Computed values

crystal & symmetry & system & functional & change in volume [%] \\
\hline
HgSiN2 & No. 156 & pressure: 7.5 GPa & PBE & -4.819 \\
NiAs-type CrSb & P63/mmc & at 7.5 GPa & LDA & -5.845 \\
HgPSe2 & R-3m & at 1.5 GPa & PBE & -2.460 \\
PtCu5Al2 & R-3m & at 6 GPa & r²SCAN & -3.262 \\
lead tin sulfide Pb4SnS5 & No. 139 & pressure: 8 GPa & PBE & -11.39 \\
CaAl2HfO6 & R32 & at 12 GPa & PBEsol & -5.316 \\
Li3SeS2 & No. 123 & pressure: 15 GPa & PBE & -18.69 \\
Y-Co-Ga compound YCoGa5 & No. 123 & pressure: 1.5 GPa & PBE & -1.674 \\
ScSr2S3F & No. 107 & pressure: 4.5 GPa & PBE & -6.960 \\
hafnium zirconium selenide Hf2ZrSe6 & No. 162 & pressure: 6 GPa & PBE+D3(BJ) & -11.31 \\
thallium cesium scandium fluoride Tl2CsScF6 & No. 87 & pressure: 4 GPa & r²SCAN & -8.427 \\
lithium silver oxide Li2Ag4O3 & No. 164 & pressure: 2 GPa & PBEsol & -2.697 \\
lanthanum aluminum carbide LaAl3C3 & No. 194 & pressure: 6 GPa & PBEsol & -3.709 \\
indium aluminum fluoride InAl2F9 & No. 123 & pressure: 6 GPa & PBEsol & -4.707 \\
tetragonal LiH2N & - & pressure: 6 GPa & PBEsol & -14.03 \\
beta-sodium disulfide & - & pressure: 6 GPa & PBE & -15.12 \\
Al5InN3As3 & No. 156 & pressure: 2 GPa & PBE+D3(BJ) & -2.508 \\
Al5In2BN8 & No. 156 & pressure: 1.5 GPa & PBE & -0.847 \\
wurtzite cadmium telluride & - & pressure: 1.5 GPa & PBEsol & -3.303 \\
tin zinc oxide SnZnO2 & No. 99 & pressure: 3 GPa & r2SCAN+rVV10 & -9.194 \\
hafnium tungsten oxide HfWO5 & No. 107 & pressure: 10 GPa & PBE & -8.011 \\
CdZn2P2 & P-42m & at 5 GPa & PBEsol & -5.694 \\
Ta2Nb2CN3 & P4/mmm & at 6 GPa & r²SCAN & -1.717 \\
cesium lanthanum molybdenum oxide CsLaMoO5 & No. 129 & pressure: 9 GPa & PBEsol & -16.31 \\
GeSnN2 & No. 166 & pressure: 5 GPa & r²SCAN & -2.953 \\
hafnium niobium carbide Hf3Nb3C4 & No. 156 & pressure: 5 GPa & r²SCAN & -2.659 \\
rubidium scandium titanium oxide RbScTi2O6 & No. 121 & pressure: 5 GPa & r²SCAN & -2.455 \\
NbSrO2Se & No. 123 & pressure: 5 GPa & LDA & -3.546 \\
SrMgOS & R3m & at 16 GPa & PBE & -15.16 \\
ScInO3 & P63/mmc & at 1.5 GPa & PBEsol & -0.887 \\
calcite-type sodium nitrate & - & pressure: 6 GPa & PBE & -14.66 \\
lutetium titanium oxide Lu4Ti3O12 & No. 148 & pressure: 4 GPa & r²SCAN & -2.302 \\